Task: estimate the linear response in PBEsol result for hexagonal Au4BaNa (P6/mmm).
Answer: λep 0.27

Task: estimate the linear response in PBEsol result for cubic GaMg3N (Pm-3m).
Answer: λep 0.34

Task: estimate the linear response in PBEsol result for ThSnSe (P4/nmm).
Answer: λep 0.20

Q: What does linear response in PBEsol give for KRh2As2 (I4/mmm)?
A: The λep is 0.26.

Q: What does linear response in PBEsol give for tetragonal Hf2Si (I4/mcm)?
A: The λep is 0.24.

Task: estimate the linear response in r²SCAN result for MoB4 (R-3m).
Answer: λep 0.31

Q: What does linear response in r²SCAN give for hexagonal ScYS2 (P-6m2)?
A: The λep is 0.31.

Task: estimate the linear response in PBEsol result for orthorhombic AuRa (Cmcm).
Answer: λep 0.32

Q: What does linear response in PBEsol give for B2 PdLu?
A: The λep is 0.29.

Task: estimate the linear response in PBEsol result for orthorhombic Ag2Ba (Imma).
Answer: λep 0.20

Q: What does linear response in PBEsol give for NiSi (Pmmn)?
A: The λep is 0.21.

Q: What does linear response in PBEsol give for cubic ZnRu2Nb (Fm-3m)?
A: The λep is 0.47.

Task: estimate the linear response in r²SCAN result for cubic Rh3H8 (Pm-3m).
Answer: λep 0.82

Task: estimate the linear response in PBEsol result for tetragonal Au2ThSi2 (I4/mmm).
Answer: λep 0.42

Q: What does linear response in PBEsol give for cubic Zr3Sb (Pm-3n)?
A: The λep is 1.17.

Q: What does linear response in PBEsol give for γ-Rh2SrAs2?
A: The λep is 0.65.